DFT results

HSE06 + spin-orbit coupling gives Cu$_{2}$O (P2$_{1}$/m, monoclinic) a Seebeck coefficient at zero doping and 300 K with 1/τ(E) ∝ DOS(E) of -614 uV/K, a Seebeck coefficient at zero doping and 600 K with 1/τ(E) ∝ DOS(E) of -339 uV/K and a Seebeck coefficient at zero doping and 900 K with 1/τ(E) ∝ DOS(E) of -247 uV/K. r²SCAN predicts that Ba$_{12}$Au$_{6}$Sn (Im-3, cubic) has a magnitude of C$_{Q}$(Au) of 302 MHz, a highest Au NQR frequency of 170 MHz, a main component V$_{zz}$ of the EFG tensor at Sn of -0.45 ×10²¹ V/m² and a η of the EFG at Sn of 0.34. r²SCAN predicts that Hf2AuB2 (Cmmm) has a magnitude of C$_{Q}$(Au) of 73.7 MHz, a highest Au NQR frequency of 36.9 MHz, a main component V$_{zz}$ of the EFG tensor at B of 0.53 ×10²¹ V/m², a η of the EFG at B of 0.41, a magnitude of C$_{Q}$(B) of 0.523 MHz and a highest B NQR frequency of 0.269 MHz. HSE06 + spin-orbit coupling predicts that electrons in LaPdAs (P63/mmc) has a thermopower at 600 K for a doping level of 1e+18 cm⁻³ of -2 uV/K and a thermopower at 600 K for a doping level of 1e+19 cm⁻³ of -3 uV/K. r²SCAN gives TiIrZn$_{3}$ (P2$_{1}$/m, monoclinic) a magnitude of C$_{Q}$(Ir) of 302 MHz and a highest Ir NQR frequency of 152 MHz. r²SCAN predicts that Ba3Sr2Pt (Immm) has a crystal binding energy relative to isolated atoms of 2.93 eV per atom, a density of states at the Fermi energy of 0.71 per eV per atom, an unenhanced Sommerfeld coefficient γ of 10.02 mJ/(mol K²) and a mass density of 4.05 g/cm³. r2SCAN+U predicts that gillespite-type SrCrSi$_{4}$O$_{10}$ (at 300 K) has a 4ph percentage of the scattering rate of heat-carrying modes of 12 and a percentage of lattice thermal conductivity from wave-like tunnelling of 41. r2SCAN+rVV10 predicts that the 197Au Mössbauer spectrum of Tl2CuAuSe4 (I-4) has an Au quadrupole splitting of -0.25 mm/s, a main component V$_{zz}$ of the EFG tensor at Au of -2.38 ×10²¹ V/m² and a η of the EFG at Au of 0.00.